First-principles data

Formula & Symmetry & Case & Functional & Remark & Result \\
\hline
HfTiV10 & C2/m & - & LDA (VWN) & - & near-Fermi-level density of states (DOS, window half-width ≈ 0.4 eV) 1.610 states/eV per atom \\
Pt3B2 & R-3c & Ga substituting for B, 1 in 16 & r2SCAN+rVV10+SOC & - & near-Fermi-level density of states (DOS, window half-width ≈ 0.4 eV) 0.150 states/eV per atom \\
In3Ir & Cmcm & neutral missing iridium atom (v_Ir), cell size N_atoms = 24 & optB88-vdW & - & near-Fermi-level density of states (DOS, window half-width ≈ 0.4 eV) 0.380 states/eV per atom \\
AlIn6Mg5 & Immm & neutral antisite magnesium on the indium sublattice (Mg_In) (next to 1 Al, 4 In and 7 Mg), cell size N_atoms = 36 & r²SCAN & - & near-Fermi-level density of states (DOS, window half-width ≈ 0.4 eV) 0.375 states/eV per atom \\
Sc3RhAl3Si2 & P-62m & Sn substituting for Al, 1 in 9 & AM05 & - & near-Fermi-level density of states (DOS, window half-width ≈ 0.4 eV) 0.392 states/eV per atom \\
MnNi3La2Si4 & P-4m2 & - & r²SCAN & - & near-Fermi-level density of states (DOS, window half-width ≈ 0.4 eV) 0.508 states/eV per atom; spin polarisation near the Fermi level 10.93 %; max. atomic spin moment ms 3.476 μ_B \\
Sc5As2Se2 & Cmce & lutetium substitutional on scandium (Lu_Sc) (next to 4 As and 2 Se), 1 of 20 replaced & HSE & - & near-Fermi-level density of states (DOS, window half-width ≈ 0.4 eV) 0.569 states/eV per atom \\
K2TiFeO6 & P4mm & neutral Fe vacancy, 40-atom cell & r²SCAN & doubtful & near-Fermi-level density of states (DOS, window half-width ≈ 0.4 eV) 0.141 states/eV per atom; spin polarisation near the Fermi level 63.95 %; net spin magnetization integrated over the cell 4 μ_B \\
Au2Nb & P6/mmm & lithium substitutional on niobium (Li_Nb), 1 of 9 replaced & HSE12s & - & near-Fermi-level density of states (DOS, window half-width ≈ 0.4 eV) 0.324 states/eV per atom \\
Ga2AuPdSr & Cmme & cadmium substitutional on palladium (Cd_Pd), 1 of 6 replaced & HSE12s & - & near-Fermi-level density of states (DOS, window half-width ≈ 0.4 eV) 0.419 states/eV per atom \\
Sn2Al3CoLa3 & P31m & neutral missing tin atom (v_Sn), cell size N_atoms = 27 & LAK & - & near-Fermi-level density of states (DOS, window half-width ≈ 0.4 eV) 0.512 states/eV per atom \\
Nb5Ba2O9 & P4/mmm & gold substitutional on niobium (Au_Nb) (5-fold site), 1 of 10 replaced & HSE12 & - & near-Fermi-level density of states (DOS, window half-width ≈ 0.4 eV) 0.072 states/eV per atom \\
Zn4Cu3Ti & P4/mmm & manganese substitutional on copper (Mn_Cu) (site 2 of 3), 1 of 12 replaced & r²SCAN & - & near-Fermi-level density of states (DOS, window half-width ≈ 0.4 eV) 0.420 states/eV per atom \\
GaPt7Ca2P3 & F222 & - & r²SCAN & - & near-Fermi-level density of states (DOS, window half-width ≈ 0.4 eV) 0.317 states/eV per atom \\
Sn3Ni2IrLa3 & P31m & - & r2SCAN+SOC & - & near-Fermi-level density of states (DOS, window half-width ≈ 0.4 eV) 0.462 states/eV per atom \\
NiRh2Sc & P4/mmm & - & GGA-PBEsol & - & near-Fermi-level density of states (DOS, window half-width ≈ 0.4 eV) 1.069 states/eV per atom \\